When TaAg [Cmmm] is calculated with PET-OMat-S (machine-learned potential), the lowest zone-center optical phonon frequency (negative if imaginary) is -32.70 1/cm.